First-principles data

LDA gives monoclinic CdZn2Te3 (No. 9) a mean electron mass of 0.06 electron masses.
r2SCAN predicts that trigonal BaPb2N2 (No. 164) (using the BaCd2N2 cell parameters) has a theoretical smallest direct gap of 0.538 eV.
GW (G₀W₀@r²SCAN) predicts that monoclinic ordered Cs0.5Rb2.5AuBr2 (No. 12) (-1.5% equibiaxial strain in (001)) has a theoretical band gap of 5.51 eV.
PBEsol predicts that tetragonal ordered CdSn0.5Si0.5P2 (No. 82) has a theoretical band gap of 1.16 eV.
PBEsol gives trigonal Pd3PtAg2S6 (No. 164) an elastic constant C44 of 14.45 GPa, a highest zone-centre vibration of the computed cell of 348.9 cm⁻¹, an energy of mixing from Pd2AgS3 and Pt2AgS3 in the P-3m1 structure of -2.457 meV/atom, a Poisson's ratio (Hill average) of 0.367, a longitudinal speed of sound in a polycrystal of 3.761 km/s and a transverse speed of sound in a polycrystal of 1.723 km/s.
PBEsol predicts that tetragonal Zn2SbBr (No. 115) (remark: doubtful) has a static permittivity of 15.7.
SevenNet-l3i5 (machine-learned potential) predicts that V4NiPd (Cmmm) (-1.5% biaxial strain in the (001) plane) has a lowest optical phonon at the zone centre (negative if imaginary) of 62.95 cm⁻¹.
r2SCAN gives LaPtAu2 (I4/mmm) a theoretical band gap of 0.00 eV.
PET-MAD-S 1.6 (machine-learned potential) predicts that monoclinic ordered Mg0.25Cd0.75Te0.25S0.5Se0.25 (No. 6) has a volume of 27.9 Å³ per atom.
WC predicts that orthorhombic NbMo2C2N (No. 38) has a density of states within about 0.2 eV of the Fermi level of 0.197 states/eV per atom.
r²SCANh gives LaGaOTe2 (Pca21) a theoretical band gap of 1.12 eV.
LDA gives tetragonal SnGe4C (No. 119) (under an applied pressure of 1 GPa) a volume of 19.3 Å³ per atom.